Formula	Symmetry	System	Theory	Remark	Result
PdPtGeSi	P2_1/m, #11	(010) surface plane, slab thickness = 3.6 Å	PBEsol	-	electronic density of states near the Fermi level (within about 0.2 eV) 0.674 states/eV per atom
ordered MoSSe0.5Te0.5	Pm, #6	-	SevenNet-0+D3(BJ) (machine-learned potential)	-	bulk modulus B_0 56 GPa
Fe2PtNi3	P4/mmm	(110) surface, 5.4 Å film	WC	-	net spin moment 1.36 μB/atom
ordered WS1.5Se0.5	P3m1, #156	I_Se defect, 1/4 substitution	PBE	doubtful: it includes the strain energy of another functional's geometry	substitution energy 2.22 eV